Calculated properties

When SiBr4 on the Si-terminated (10-12) surface of NbSi2 is calculated with rev-vdW-DF2, the length of the longest Br-Si bond within the adsorbed species is 2.22 Å. We ran rev-vdW-DF2 on SiBr4 on Si-terminated C54-TiSi2(111) and found that its length of the longest Br-Si bond within the adsorbed species is 2.22 Å. We ran rev-vdW-DF2 on SiBr4 on the Si-terminated (110) surface of Mo5Si3 and found that its length of the longest Br-Si bond within the adsorbed species is 2.22 Å.